Calculated properties

Compound; Symmetry; Method; Theoretical band gap Eg [eV]
Zn4MgSe5; I-4; DFT-HSE06; 2.71